## surface-fluorinated monoclinic HfO2(001) bearing 7.6 bridging fluorine atoms per square nanometer, Cl atom (bonded to Si, and to Hf of the surface) of intact adsorbed SiMe3Cl, coverage 0.95 per nm²
HSE06 ΔSCF on r2SCAN+rVV10 geometries results
remark: its lab check passed, but had no case like this; one of several forms of this termination; the surface is metastable, as it has a lower form; at best metastable, as a reacted form is lower
Cl 2p3/2 BE (vs. E_vac of the adsorbate-free surface, one-point calibration to experiment): 205.65 eV

## dried amorphous SiO2, with strained, exposed Si and 1.4 free OH per nm², Cl atom (bonded to Hf, and to Si of the surface; Cl-Hf 2.69 Å, Cl-surface Si 2.26 Å) of intact adsorbed HfCp2Cl2, coverage 0.69 per nm²
HSE06 ΔSCF on r2SCAN+rVV10 geometries results
remark: its lab check passed, but had no case like this; one small patch, and a learned potential made the glass; the surface is metastable, as it has a lower form
Cl 2p3/2 BE (vs. E_vac of the adsorbate-free surface, one-point calibration to experiment): 205.62 eV